## W-site Ti substitution at the coincidence interface joining tetragonal WSi2(110) to Si-terminated 3C-SiC(111), interfacial solute density of one atom per 0.71 nm², 4:9 surface cells in coincidence at 0.2°, SiC side strained by -1.7% and -2.5%
r2SCAN results
remark: not checked against measurements; an idealized interface, with no sites tried inside the SiC; includes a transfer of charge that parted faces wouldn't have
free-surface segregation energy from a substitutional site in bulk WSi2 (negative if bound) (solute on the SiC fracture surface): 1.10 eV